Simulation summary

the bimolecular gas-phase exchange VCl4 + AlI3 → VCl3I + AlClI2 was studied in ωB97X-D3(BJ), where its V-I distance (new bond, first product) equals 2.46 Å, its MBO(V–I) for the new bond in the first product equals 1.32 and its Hirshfeld charge of V in the first product equals 0.28 e.